Computed values

surface reaction HCOOH_ads → HCO_ads + OH_ads on Mo(321) with a Br precoverage of 6.3 × 10¹⁴ atoms/cm², slab area 1.11 × 10⁻¹⁴ cm² per cell | harmonic transition-state theory on optB88-vdW//rev-vdW-DF2 (remark: the same calculation in rev-vdW-DF2 missed its lab check on clean surfaces' barriers) | log10(k$_{1}$/s⁻¹), forward step, T = 200 °C: 10.6 | log10(k$_{1}$/s⁻¹), forward step, T = 300 °C: 11.0 | log10(k$_{1}$/s⁻¹), forward step, T = 400 °C: 11.3 | log10 of the reverse reaction rate per site in s⁻¹ at unit coverages and 300 °C: -3.4
bond scission of adsorbed CH$_{3}$OH that gives CH$_{2}$OH* and H* on rhodium (100) | harmonic transition-state theory on r²SCAN+rVV10//rev-vdW-DF2 (remark: the same calculation in rev-vdW-DF2 missed its lab check on barriers) | log10(k$_{1}$/s⁻¹), forward step, T = 200 °C: 8.6 | log10(k$_{1}$/s⁻¹), forward step, T = 300 °C: 9.1 | log10(k$_{1}$/s⁻¹), forward step, T = 400 °C: 9.5 | log10 of the reverse reaction rate per site in s⁻¹ at unit coverages and 300 °C: 5.9 | base-10 logarithm of the reactive sticking coefficient at 300 °C: -0.2
elementary step HCOOH* → COOH* + H* on C$_{2}$H$_{5}$-covered Ru(0001) with 4.9 preadsorbed C$_{2}$H$_{5}$ per nm², slab area 1.02 × 10⁻¹⁴ cm² per cell | harmonic transition-state theory on RPBE//rev-vdW-DF2 (remark: the layer has a lower arrangement that the search missed; the search may have missed a lower arrangement of the layer; the barrier may be far too high, as the top wasn't joined to the reactant; no saddle, as the path falls straight to the products; the reactant is unbound in this method, so this means little) | log10(k$_{1}$/s⁻¹), forward step, T = 200 °C: 7.6 | log10(k$_{1}$/s⁻¹), forward step, T = 300 °C: 8.4 | log10(k$_{1}$/s⁻¹), forward step, T = 400 °C: 9.1
the reaction Al(Me-amd)I2* → AlI2* + Me-amd* on Al-terminated NiAl(100), Me-amd: N,N'-dimethylacetamidinate | harmonic transition-state theory on r²SCAN+rVV10//rev-vdW-DF2 (remark: the same calculation in rev-vdW-DF2 missed its lab check on barriers; a bond is so stretched that an adsorbate may be little more than its pieces; the surface itself rearranges; only an estimate, as no saddle converged; further bonds break past the saddle) | log10(k$_{1}$/s⁻¹), forward step, T = 200 °C: 0.0 | log10(k$_{1}$/s⁻¹), forward step, T = 300 °C: 2.1 | log10(k$_{1}$/s⁻¹), forward step, T = 400 °C: 3.6
the reaction CH3N* → CH2N* + H* on Sc/Si-terminated ScSi(010) (axes c < a < b) | harmonic transition-state theory on RPBE//rev-vdW-DF2 | log10(k$_{1}$/s⁻¹), forward step, T = 200 °C: 7.9 | log10(k$_{1}$/s⁻¹), forward step, T = 300 °C: 8.8 | log10(k$_{1}$/s⁻¹), forward step, T = 400 °C: 9.5 | log10 of the reverse reaction rate per site in s⁻¹ at unit coverages and 300 °C: 5.9
elementary step CH$_{3}$CH(CH$_{2}$)CH$_{3}$* → CH$_{3}$C(CH$_{2}$)CH$_{3}$* + H* on D0₂₃-type ZrAl$_{3}$(110) with Al termination | harmonic transition-state theory on r²SCAN+rVV10//rev-vdW-DF2 (remark: the same calculation in rev-vdW-DF2 missed its lab check on barriers) | log10(k$_{1}$/s⁻¹), forward step, T = 200 °C: 4.0 | log10(k$_{1}$/s⁻¹), forward step, T = 300 °C: 5.5 | log10(k$_{1}$/s⁻¹), forward step, T = 400 °C: 6.6 | log10 of the reverse reaction rate per site in s⁻¹ at unit coverages and 300 °C: 6.7
MoSi$_{2}$(10$\bar{1}$1) surface reaction SiI$_{2}$OH* → SiIOH* + I* (hexagonal crystal structure, Si-terminated slab) | harmonic transition-state theory on rev-vdW-DF2 (remark: this method missed its lab check on barriers; the barrier may be too low, as DFT didn't follow the whole path) | log10(k$_{1}$/s⁻¹), forward step, T = 200 °C: 11.5 | log10(k$_{1}$/s⁻¹), forward step, T = 300 °C: 11.7 | log10(k$_{1}$/s⁻¹), forward step, T = 400 °C: 11.9
reaction Ni(CH3NC(CH3)NCH2)(Me-amd)* → Ni(Me-amd)* + CH3NC(CH3)NCH2* on Al-terminated Ni2Al3(10-11), Me-amd: N,N'-dimethylacetamidinate | harmonic transition-state theory on rev-vdW-DF2 (remark: this method missed its lab check on barriers) | log10(k$_{1}$/s⁻¹), forward step, T = 200 °C: 4.7 | log10(k$_{1}$/s⁻¹), forward step, T = 300 °C: 6.3 | log10(k$_{1}$/s⁻¹), forward step, T = 400 °C: 7.5 | log10 of the reverse reaction rate per site in s⁻¹ at unit coverages and 300 °C: -0.1
decomposition of SiHCl$_{3}$* into SiCl$_{3}$* and H* over Si-terminated C54 TiSi$_{2}$(111) with CH$_{3}$CH(CH$_{3}$)O preadsorbed at 4.4 × 10¹⁴ cm⁻², slab area 1.36 × 10⁻¹⁴ cm² per cell | harmonic transition-state theory on optB88-vdW//rev-vdW-DF2 (remark: the same calculation in rev-vdW-DF2 missed its lab check on clean surfaces' barriers; the surface itself rearranges; the layer rearranges into a lower form than its reference; the layer has a lower arrangement that the search missed; the barrier may be too high, as the path starts above the reactants' lowest state; counts from the reactant's rearranged layer; the top may be too high, as its layer is in a higher form than the reactant's; the search may have missed a lower arrangement of the layer; the barrier may be too low, as DFT didn't follow the whole path; may be too fast, as any rise to the separated fragments isn't counted) | log10(k$_{1}$/s⁻¹), forward step, T = 200 °C: -3.0 | log10(k$_{1}$/s⁻¹), forward step, T = 300 °C: -0.2 | log10(k$_{1}$/s⁻¹), forward step, T = 400 °C: 1.8
the reaction CH3C(CH2)CH3* → CH3C(CH2)CH2* + H* on Al/Ru-terminated RuAl(110) | harmonic transition-state theory on optB88-vdW//rev-vdW-DF2 (remark: the same calculation in rev-vdW-DF2 missed its lab check on barriers) | log10(k$_{1}$/s⁻¹), forward step, T = 200 °C: 9.7 | log10(k$_{1}$/s⁻¹), forward step, T = 300 °C: 10.3 | log10(k$_{1}$/s⁻¹), forward step, T = 400 °C: 10.7 | log10 of the reverse reaction rate per site in s⁻¹ at unit coverages and 300 °C: 6.1 | base-10 logarithm of the reactive sticking coefficient at 300 °C: 0.0
dissociation step *CCHCHCHCO → *CHCHCHC + *CO on the (111) facet of Pt | harmonic transition-state theory on optB88-vdW//rev-vdW-DF2 (remark: the same calculation in rev-vdW-DF2 missed its lab check on barriers) | log10(k$_{1}$/s⁻¹), forward step, T = 200 °C: 9.8 | log10(k$_{1}$/s⁻¹), forward step, T = 300 °C: 10.6 | log10(k$_{1}$/s⁻¹), forward step, T = 400 °C: 11.1 | log10 of the reverse reaction rate per site in s⁻¹ at unit coverages and 300 °C: 4.8
reaction Ir(C2H4)2(acac)* → Ir(CH3C(O)CC(CH3)O)(C2H4)2* + H* on Ir(111) precovered with 2.5 acac per nm², 1.61 nm² cell, acac: acetylacetonate | harmonic transition-state theory on RPBE//rev-vdW-DF2 (remark: the barrier may be far too high, as the path may not begin at the reactant's lowest pose; may be too fast, as any rise to the separated fragments isn't counted; the reactant is unbound in this method, so this means little) | log10(k$_{1}$/s⁻¹), forward step, T = 200 °C: -36.7 | log10(k$_{1}$/s⁻¹), forward step, T = 300 °C: -28.7 | log10(k$_{1}$/s⁻¹), forward step, T = 400 °C: -23.1
the reaction AlHI* → AlI* + H* on Al-terminated γ-TiAl(110) | harmonic transition-state theory on RPBE//rev-vdW-DF2 (remark: no saddle, as the path falls straight to the products) | log10(k$_{1}$/s⁻¹), forward step, T = 200 °C: 10.0 | log10(k$_{1}$/s⁻¹), forward step, T = 300 °C: 10.4 | log10(k$_{1}$/s⁻¹), forward step, T = 400 °C: 10.7 | log10 of the reverse reaction rate per site in s⁻¹ at unit coverages and 300 °C: 6.4
dissociation of adsorbed Rh(C$_{2}$H$_{4}$)$_{2}$ into adsorbed Rh(C$_{2}$H$_{4}$) and C$_{2}$H$_{4}$ on mixed Al/Rh-terminated RhAl(110) precovered with 11.9 aluminum atoms per nm², slab area 1.01 × 10⁻¹⁴ cm² per cell | harmonic transition-state theory on RPBE//rev-vdW-DF2 | log10(k$_{1}$/s⁻¹), forward step, T = 200 °C: 3.8 | log10(k$_{1}$/s⁻¹), forward step, T = 300 °C: 5.1 | log10(k$_{1}$/s⁻¹), forward step, T = 400 °C: 6.1 | log10 of the reverse reaction rate per site in s⁻¹ at unit coverages and 300 °C: -1.2
the reaction SiH2Cl2* → SiH2Cl* + Cl* on Ni-terminated δ-Ni2Si(100) (axes b < a < c) precovered with 13.4 Si per nm², 1.05 nm² cell | harmonic transition-state theory on rev-vdW-DF2 (remark: this method missed its lab check on clean surfaces' barriers; the surface itself rearranges) | log10(k$_{1}$/s⁻¹), forward step, T = 200 °C: 7.9 | log10(k$_{1}$/s⁻¹), forward step, T = 300 °C: 8.7 | log10(k$_{1}$/s⁻¹), forward step, T = 400 °C: 9.2 | log10 of the reverse reaction rate per site in s⁻¹ at unit coverages and 300 °C: -2.8 | base-10 logarithm of the reactive sticking coefficient at 300 °C: -3.6
Cl loss from SiClN(C(CH$_{3}$)(NCH$_{3}$))(CH$_{3}$)* to give SiN(C(CH$_{3}$)(NCH$_{3}$))(CH$_{3}$)* + Cl* on the Co/Si-terminated (110) facet of CoSi$_{2}$ | harmonic transition-state theory on r²SCAN+rVV10//rev-vdW-DF2 (remark: the same calculation in rev-vdW-DF2 missed its lab check on barriers; the saddle is mainly another motion than the bond's breaking) | log10(k$_{1}$/s⁻¹), forward step, T = 200 °C: 1.7 | log10(k$_{1}$/s⁻¹), forward step, T = 300 °C: 3.6 | log10(k$_{1}$/s⁻¹), forward step, T = 400 °C: 5.0 | log10 of the reverse reaction rate per site in s⁻¹ at unit coverages and 300 °C: -1.4
formation of Al(CH$_{3}$)$_{2}$* and H* from AlH(CH$_{3}$)$_{2}$* on the Al/Ir-terminated IrAl(110) slab at an initial coverage of 15.6 Ir* per nm², slab area 1.02 × 10⁻¹⁴ cm² per cell | harmonic transition-state theory on optB88-vdW//rev-vdW-DF2 (remark: the same calculation in rev-vdW-DF2 missed its lab check on clean surfaces' barriers; a bond is so stretched that an adsorbate may be little more than its pieces; a pose with a barely broken bond is lower; an adsorbed state may be short-lived; it may split as it lands) | log10(k$_{1}$/s⁻¹), forward step, T = 200 °C: 8.9 | log10(k$_{1}$/s⁻¹), forward step, T = 300 °C: 9.7 | log10(k$_{1}$/s⁻¹), forward step, T = 400 °C: 10.3
step SiH$_{4}$* + I* → SiH$_{3}$* + HI* on Si-terminated NbSi$_{2}$(10$\bar{1}$2) at a pre-existing I coverage of 5.2 per nm², slab area 1.53 × 10⁻¹⁴ cm² per cell | harmonic transition-state theory on RPBE//rev-vdW-DF2 (remark: the layer rearranges into a higher form than its reference, and a lower one may exist; the barrier may be too high, as the path starts above the reactants' lowest state) | log10 of the forward rate constant in site⁻¹ s⁻¹ at 200 °C and unit coverages: -12.3 | log10 of the forward rate constant in site⁻¹ s⁻¹ at 300 °C and unit coverages: -7.9 | log10 of the forward rate constant in site⁻¹ s⁻¹ at 400 °C and unit coverages: -4.8
CHCHCCC* → CHCHC* + C2* on the Al/Cu-terminated η2-CuAl(001) surface, indexed with b < c < a | harmonic transition-state theory on RPBE//rev-vdW-DF2 (remark: the surface itself rearranges) | log10(k$_{1}$/s⁻¹), forward step, T = 200 °C: -5.9 | log10(k$_{1}$/s⁻¹), forward step, T = 300 °C: -2.6 | log10(k$_{1}$/s⁻¹), forward step, T = 400 °C: -0.2 | log10 of the reverse reaction rate per site in s⁻¹ at unit coverages and 300 °C: 5.6
reaction Al(hfac)Cl* → Al(hfac)* + Cl* on Al/Cu-terminated θ-CuAl2(101), hfac: hexafluoroacetylacetonate | harmonic transition-state theory on optB88-vdW//rev-vdW-DF2 (remark: the same calculation in rev-vdW-DF2 missed its lab check on barriers) | log10(k$_{1}$/s⁻¹), forward step, T = 200 °C: 6.5 | log10(k$_{1}$/s⁻¹), forward step, T = 300 °C: 7.6 | log10(k$_{1}$/s⁻¹), forward step, T = 400 °C: 8.4 | log10 of the reverse reaction rate per site in s⁻¹ at unit coverages and 300 °C: 11.6
reaction Ti(N(CH3)2)2Cl* → Ti(N(CH3)2)Cl* + N(CH3)2* on Si/Ti-terminated Ti5Si3(0001) | harmonic transition-state theory on RPBE//rev-vdW-DF2 (remark: the program warned about an electronic state) | log10(k$_{1}$/s⁻¹), forward step, T = 200 °C: 8.2 | log10(k$_{1}$/s⁻¹), forward step, T = 300 °C: 9.1 | log10(k$_{1}$/s⁻¹), forward step, T = 400 °C: 9.7 | log10 of the reverse reaction rate per site in s⁻¹ at unit coverages and 300 °C: 10.4
reaction Sc(cyclo[CCHCHCHCH])CpCl* → ScCpCl* + cyclo[CCHCHCHCH]* on Al/Sc-terminated Al3Sc(111) | harmonic transition-state theory on rev-vdW-DF2 (remark: this method missed its lab check on barriers; an adsorbate's ring lies on the surface, and has nearly left its metal) | log10(k$_{1}$/s⁻¹), forward step, T = 200 °C: 5.6 | log10(k$_{1}$/s⁻¹), forward step, T = 300 °C: 6.9 | log10(k$_{1}$/s⁻¹), forward step, T = 400 °C: 7.7
step Zn(N,N'-dimethylacetamidinate)* → Zn* + N,N'-dimethylacetamidinate* on Co(0001), Me-amd: N,N'-dimethylacetamidinate | harmonic transition-state theory on RPBE//rev-vdW-DF2 (remark: the saddle has no imaginary mode on a rigid slab) | log10(k$_{1}$/s⁻¹), forward step, T = 200 °C: 4.2 | log10(k$_{1}$/s⁻¹), forward step, T = 300 °C: 5.5 | log10(k$_{1}$/s⁻¹), forward step, T = 400 °C: 6.3 | log10 of the reverse reaction rate per site in s⁻¹ at unit coverages and 300 °C: 4.5
reaction Ni(CH2CHCH2)(Cp)* → Ni(CH2CHCH)(Cp)* + H* on Si-terminated NiSi2(111) precovered with 5.2 CH2CHCH2 per nm², slab area 1.15 × 10⁻¹⁴ cm² per cell | harmonic transition-state theory on rev-vdW-DF2 (remark: this method missed its lab check on clean surfaces' barriers; the surface itself rearranges; the layer rearranges into a lower form than its reference; the layer has a lower arrangement that the search missed; counts from the reactant's rearranged layer; the top may be too high, as its layer is in a higher form than the reactant's; the search may have missed a lower arrangement of the layer; may be too fast, as any rise to the separated fragments isn't counted) | log10(k$_{1}$/s⁻¹), forward step, T = 200 °C: -6.9 | log10(k$_{1}$/s⁻¹), forward step, T = 300 °C: -3.6 | log10(k$_{1}$/s⁻¹), forward step, T = 400 °C: -1.2
HfSi(210) surface reaction C$_{2}$H$_{4}$* → CH$_{2}$CH* + H* (Si-terminated slab, cell edges b < c < a) | harmonic transition-state theory on rev-vdW-DF2 (remark: this method missed its lab check on barriers) | log10(k$_{1}$/s⁻¹), forward step, T = 200 °C: 5.9 | log10(k$_{1}$/s⁻¹), forward step, T = 300 °C: 6.9 | log10(k$_{1}$/s⁻¹), forward step, T = 400 °C: 7.6 | log10 of the reverse reaction rate per site in s⁻¹ at unit coverages and 300 °C: 5.8 | base-10 logarithm of the reactive sticking coefficient at 300 °C: -1.7
surface reaction Ta(CH$_{3}$O)$_{3}$(NH$_{2}$)(ads) + H(ads) → Ta(CH$_{3}$O)$_{2}$(NH$_{2}$)(ads) + CH$_{3}$OH(ads) on N-terminated ε-TaN(10$\bar{1}$1) | harmonic transition-state theory on r²SCAN+rVV10//rev-vdW-DF2 (remark: the same calculation in rev-vdW-DF2 missed its lab check on barriers; a much lower path may exist; only an estimate, as no saddle converged) | log10 of the forward rate constant in site⁻¹ s⁻¹ at 200 °C and unit coverages: -9.7 | log10 of the forward rate constant in site⁻¹ s⁻¹ at 300 °C and unit coverages: -5.3 | log10 of the forward rate constant in site⁻¹ s⁻¹ at 400 °C and unit coverages: -2.2 | log10 of the reverse reaction rate per site in s⁻¹ at unit coverages and 300 °C: 8.9